| formula | case | method | remark | quadrupole coupling C_Q of ¹⁷O [MHz] |
|---|---|---|---|---|
| amorphous InGaZnO4 of low density (5.24 g/cm³) | O atom (bonded to 1 In and 3 Zn; 2.69 Å from the defect) at an O vacancy (charge +2; the missing O was bonded to 1 Ga and 2 Zn; nearest metals Zn at 2.1 Å, Zn at 3.1 Å, Zn at 3.3 Å, Zn at 3.4 Å and In at 3.4 Å) | LAK on r2SCAN geometries | such values missed their lab check; a learned potential made the glass; includes a lasting rearrangement of the glass | 3.36 |